Computed values

## InGaZnO₄ (amorphous, quench rate = 270 K/ps), O atom (bonded to 1 In, 1 Ga and 2 Zn; 1.99 Å from the defect) at an O vacancy (charge +2; the missing O was bonded to 1 In and 2 Ga; nearest metals Ga at 1.6 Å, Ga at 2.1 Å, In at 2.3 Å, In at 3.3 Å and Zn at 3.6 Å)
LAK on r²SCAN geometries results
remark: such values missed their lab check; a learned potential made the glass; includes a lasting rearrangement of the glass
quadrupole coupling C_Q of ¹⁷O: -2.98 MHz